First-principles data

According to r²SCAN, Bi impurity at the Sigma 11 (332) symmetric tilt boundary about [1-10] in fcc Cu (A = 1.20 nm² per solute) (remark: not checked against measurements) has a surface segregation energy from a substitutional site in bulk Cu, solute at its most stable site on either fracture surface (negative if bound) of -3.19 eV.